{"formula": "RuSbAs", "sg": "P2_1/c, no. 14", "xc": "r2SCAN", "smallest interatomic separation [Å]": 2.487}
{"formula": "YPtZnAl2", "sg": "I4mm, no. 107", "xc": "r2SCAN", "a-axis lattice constant [Å]": 4.109, "cell parameter along the c axis [Å]": 10.93}
{"formula": "TiO2(B)", "case": "substitutional palladium on the titanium site (5-fold site), 1 out of 12", "xc": "HSE06", "remark": "doubtful: the result may have an error that comes from the set-up or the analysis", "mean distance between the dopant and its 5 nearest neighbours [Å]": 1.957}
{"formula": "Ag3PtCu2Al10", "sg": "Amm2, no. 38", "xc": "MACE-MPA-0 (machine-learned potential)", "transverse sound velocity vt of the polycrystalline aggregate [km s⁻¹]": 1.605, "θD^el [K]": 217.1}
{"formula": "Ba3Rh2BiO9", "sg": "P-3m1, no. 164", "xc": "optB88-vdW", "largest atomic spin magnetic moment [Bohr magnetons]": 0.846}
{"formula": "Ca2MnBr6", "case": "neutral antisite manganese on the calcium sublattice in a sheet, 27-atom supercell", "xc": "LDA", "CBM depth below vacuum [eV]": 4.63}
{"formula": "Sr2SeH2", "sg": "C2/m, no. 12", "xc": "r2SCAN", "electron band mass [m₀]": 0.45}
{"formula": "Y3N2", "sg": "R-3m, no. 166", "case": "neutral carbon interstitial, supercell size: 35 atoms, chemical potential limit: N-rich", "xc": "PBEsol", "energy of formation [eV]": -0.57}
{"formula": "Ti6GaSn2", "sg": "P31m, no. 157", "case": "neutral carbon interstitial, 27-atom supercell", "xc": "r2SCAN", "largest host-atom relaxation distance [Å]": 0.676}
{"formula": "Hf3VC4", "sg": "Pm-3m, no. 221", "case": "neutral hafnium vacancy, 32-atom supercell", "xc": "r2SCAN+SOC", "average DOS within approximately ±0.4 eV of the Fermi level [states/eV per atom]": 0.203}
{"formula": "dehydroxylated pyrophyllite (Al2Si4O11)", "case": "atomically thin sheet, 2L", "xc": "HSE06+D3", "computed energy gap [eV]": 6.22}
{"formula": "Cd2Zn4STeSe4", "sg": "Cm, no. 8", "xc": "PBEsol", "average volume per atom [Å^3/atom]": 24.7}
{"formula": "(10-10)-oriented TiRhP surface", "sg": "P-62m, no. 189", "case": "5.4 Å thick", "xc": "SevenNet-l3i5 (machine-learned potential)", "surface energy σ [J/m^2]": 1.46}
{"formula": "Zr2TaGe2", "sg": "P4/mbm, no. 127", "xc": "MS-PBEl", "computed energy gap [eV]": 0.00}
{"formula": "(101)-oriented Ba5Zn4Ga surface", "sg": "P4/mmm, no. 123", "case": "11.7 Å thick", "xc": "PBEsol", "surface energy σ [J/m^2]": 0.66}
{"formula": "Ti2Cu3Ga", "sg": "P2/m", "xc": "HSE06", "net magnetic moment μ [μB/atom]": 0.55}
{"formula": "LaPd2Rh2Hg", "sg": "Imm2, no. 44", "xc": "BEEF-vdW", "computed energy gap [eV]": 0.00}
{"formula": "PtPd5Cu6", "sg": "Cmmm, no. 65", "xc": "PET-OMat-S (machine-learned potential)", "incompressibility [GPa]": 155}
{"formula": "BiBr3", "sg": "P2_1/c, no. 14", "case": "atomically thin sheet, 2L", "xc": "r2SCAN+D3(BJ)", "average nearest-neighbor distance [Å]": 2.877, "separation of the outermost nuclei along the surface normal [Å]": 9.808, "mean interlayer d-spacing [Å]": 6.465}
{"formula": "K3OBr", "sg": "P4/mbm, no. 127", "xc": "r2SCAN+D4", "computed Eg (direct) [eV]": 1.403}
{"formula": "Li2SrAsH", "sg": "Cmcm", "xc": "r2SCAN+SOC", "remark": "doubtful: it includes the strain energy of another functional's geometry", "heat of formation [eV atom⁻¹]": -0.89}
{"formula": "(101)-oriented CaTaGe surface", "sg": "P4/nmm, no. 129", "case": "14.3 Å thick", "xc": "AM05", "remark": "doubtful: it includes the strain energy of another functional's geometry", "surface energy σ [J/m^2]": 1.84}
{"formula": "SmNi2Ge2", "sg": "I4/mmm, no. 139", "case": "substitutional gallium on the germanium site, 1 out of 10", "xc": "PBEsol", "average DOS within approximately ±0.4 eV of the Fermi level [states/eV per atom]": 2.115, "spin polarization near EF [%]": 64.79, "cell spin magnetic moment [Bohr magnetons]": 28.88, "largest atomic spin magnetic moment [Bohr magnetons]": 5.514}
{"formula": "Cu4Al", "sg": "P2_1/m, no. 11", "xc": "TM", "average DOS within approximately ±0.2 eV of the Fermi level [states/eV per atom]": 0.300}
{"formula": "Sc6NiGa2", "sg": "P-62m, no. 189", "case": "neutral antisite nickel on the scandium sublattice (13-fold site), 27-atom supercell", "xc": "HSE06", "average DOS within approximately ±0.4 eV of the Fermi level [states/eV per atom]": 0.558, "spin polarization near EF [%]": 29.07, "largest atomic spin magnetic moment [Bohr magnetons]": 0.861}
{"formula": "(10-10)-oriented TiNb2Ru3 surface", "sg": "P-3m1, no. 164", "case": "15.2 Å thick", "xc": "HSE06", "remark": "doubtful: the cells may differ in a second way, such as a distortion that only some of them made, so their differences needn't come from the stated change", "electron work function [eV]": 3.64}
{"formula": "(11-20)-oriented Na2ThF6 surface", "sg": "P-31m, no. 162", "case": "5.6 Å thick", "xc": "PET-MAD-S 1.6 (machine-learned potential)", "surface energy σ [J/m^2]": 0.40}
{"formula": "In5Al2Sb7", "sg": "P1, no. 1", "case": "neutral indium vacancy (site 3 of 5), 42-atom supercell", "xc": "LDA", "remark": "doubtful: the moment doesn't fit the electron count, so bands are partly filled on this k-mesh", "cell spin magnetic moment [Bohr magnetons]": 0.663, "largest atomic spin magnetic moment [Bohr magnetons]": 0.203}
{"formula": "(11-20)-oriented Pt3Ni4 surface", "sg": "R3m, no. 160", "case": "6.6 Å thick", "xc": "WC", "electron work function [eV]": 4.56}
{"formula": "(100)-oriented Rb2PdP2 surface", "sg": "Cmcm, no. 63", "case": "6.5 Å thick", "xc": "HSEsol", "E_vac − E_VBM [eV]": 1.81}
{"formula": "NbWMoS6", "sg": "P3m1, no. 156", "case": "substitutional tantalum on the niobium site, 1 out of 4", "xc": "GFN1-xTB (tight binding)", "remark": "doubtful: the cells may differ in a second way, such as a distortion that only some of them made, so their differences needn't come from the stated change", "average DOS within approximately ±0.4 eV of the Fermi level [states/eV per atom]": 0.324}
{"formula": "NbPt2", "sg": "Immm, no. 71", "case": "substitutional antimony on the platinum site, 1 out of 18", "xc": "HSE06", "average DOS within approximately ±0.4 eV of the Fermi level [states/eV per atom]": 0.380}